Calculated properties

Q: What does r2SCAN give for amorphous B0.58Si0.35Al0.07O1.675 (remark: a learned potential made the glass)?
A: The static relative permittivity is 3.733.

Q: What does r2SCAN give for amorphous Ta0.9Sc0.1O2.4 (remark: a learned potential made the glass)?
A: The static relative permittivity is 18.486.